A15 Mo3Pt in Pm-3n, As substituting for Pt, 25% As by MS-B86bl => density of states within about 0.4 eV of the Fermi level 0.777 states/eV per atom
Sc4ZrCu5(1 1 0) surface in P4/mmm, d_slab = 9.0 Å by PBEsol => density of states within about 0.2 eV of the Fermi level 1.019 states/eV per atom
GaAl3BAs5 in R3m, silicon-for-gallium substitution (Si_Ga), sublattice concentration 1/4 by HSE06 => calculated widest gap near the Fermi level 1.022 eV, calculated gap between filled and empty levels 0.000 eV
ordered AgBr0.5I0.5 in P63mc by PBE0@PBE => calculated band gap 2.89 eV
PdNi5 in P-3m1 by vdW-DF-C09 => density of states within about 0.4 eV of the Fermi level 1.519 states/eV per atom, spin polarisation near the Fermi level -63.67 %, largest spin moment on one atom 0.680 μB
Ti2MoAu in P4/mmm, (110) surface, 9.1 Å film by HSEsol => work function 4.40 eV
Pb4SnSe5(1 0 0) surface in C2/m, d_slab = 12.4 Å by r2SCAN => calculated band gap 1.02 eV
ordered In0.875Ga0.125As in P2, tin-for-arsenic substitution (Sn_As) (site 4 of 4), sublattice concentration 1/16 by PET-OMAD-S (machine-learned potential) => substitution energy 1.11 eV
GaTaO4(1 1 0) surface in I41md, d_slab = 11.6 Å by MACE-MPA-0 (machine-learned potential) => surface energy 0.96 J/m²
LaScPd2 in P4/mmm by MACE-MPA-0 (machine-learned potential) (remark: without LO-TO splitting) => top optical phonon 166 cm⁻¹
CaAgO2 in C2/m by SevenNet-l3i5 (machine-learned potential) => shear modulus (Hill average) 38.26 GPa, Young's modulus (Hill average) 99.30 GPa, highest zone-centre vibration of the computed cell 468.7 cm⁻¹, Poisson's ratio (Hill average) 0.298, longitudinal speed of sound in a polycrystal 4.978 km/s, transverse speed of sound in a polycrystal 2.672 km/s
GaAl5As6 in Pmm2, neutral interstitial hydrogen atom (H_i), 24 atoms per supercell by TPSS => calculated widest gap near the Fermi level 1.477 eV, calculated gap between filled and empty levels 0.000 eV